Simulation summary

* Hf2Ti5N7 [C2/m], C2/m order with 43% unlike pairs: r²SCAN+rVV10 (remark: doubtful: it includes the strain energy of another functional's geometry) energy difference ΔE with respect to the C2/m arrangement having 52% dissimilar-atom pairs -7.093 meV per atom
* Ti7C2N5 [C2/m], C2/m order with 43% unlike pairs: DFT-r2SCAN (remark: doubtful: it includes the strain energy of another functional's geometry) energy difference ΔE with respect to the C2/m arrangement having 52% dissimilar-atom pairs 3.448 meV per atom